formula, functional, remark, result
amorphous Sn75Ge17In8 oxide, r2SCAN meta-GGA, a learned potential made the glass, static dielectric constant 14.4
a-Si0.69Y0.19Al0.12O1.39N0.3, r2SCAN meta-GGA, a learned potential made the glass, static dielectric constant 7.94
a-Si0.92Al0.08O0.88N0.72, r2SCAN meta-GGA, a learned potential made the glass, static dielectric constant 6.20
Ni61Si33Ta6 metallic glass, r2SCAN meta-GGA, a learned potential made the glass, density 8.131 g/cm³; mean coordination 11.9; mean bond length 2.515 Å; formation energy -0.418 eV/atom
amorphous Zn50Sn29Ga21 oxide, r2SCAN with HSE06's shift, a learned potential made the glass, refractive index at 633 nm 2.016
a-Se53As47, a learned potential, -, density 4.272 g/cm³; number density 33.38 atoms/nm³; mean coordination 2.48
a-Sb38Se37As25, r2SCAN with HSE06's shift, "a learned potential made the glass; this method failed a lab check: Tauc gap, between like materials", calculated Tauc gap 0.861 eV
a-La0.39Sc0.34Hf0.27O1.38N0.17, r2SCAN meta-GGA, a learned potential made the glass, static dielectric constant 22.0